DFT results

Au2CuSn in P4mm, (110) surface, 5.0 Å film / DFT-PBE (remark: doubtful: it includes the strain energy of another functional's geometry) / E_surf: 0.68 J/m²